Calculated properties

r²SCAN gives In-site Ti (Ti_In) in ZnInGaO4 (R3m) a minimum Ti–O interatomic distance in charge state +1 of 1.97 Å, a distance of the Ti atom from the lattice site, charge +1 of 0.07 Å, a minimum Ti–O interatomic distance in charge state 0 of 2.07 Å and a distance of the Ti atom from the lattice site, charge 0 of 0.01 Å.